Computed values

compound & symmetry & system & method & result \\
\hline
Bi$_2$Pd (110) surface & Fm$\bar{3}$m & 7.2 Å thin film & PET-MAD-S 1.6 (machine-learned potential) & surface energy 0.45 J/m² \\
Ti4CrWGa4 & P4/m & - & GGA-PBEsol & density of states within about 0.4 eV of the Fermi energy 0.670 states/eV per atom; spin polarization ratio near the Fermi energy -18.61 %; maximum site-projected spin moment 2.428 μB; excess enthalpy over a mechanical mixture of P4/mbm Ti$_2$CrGa$_2$ and P4/mbm Ti$_2$WGa$_2$ -14.51 meV atom⁻¹ \\